First-principles data

Q: What does G0W0 with spin-orbit coupling give for the cesium lithium oxide CsLiO [R-3m, rhombohedral]?
A: The calculated band gap is 3.38 eV.

Task: estimate the hybrid DFT (HSE06) result for NaInSi2P4 [I-4, tetragonal].
Answer: calculated smallest direct gap 1.72 eV, calculated density 3.04 g/cc and decomposition energy (negative if stable) 96 meV per atom

Task: estimate the r²SCAN+rVV10 result for CdZnSeS [Pca21].
Answer: K_0 65 GPa

Task: estimate the DFT (r2SCAN) result for Be4BPS4 [R3m, rhombohedral].
Answer: K_0 108 GPa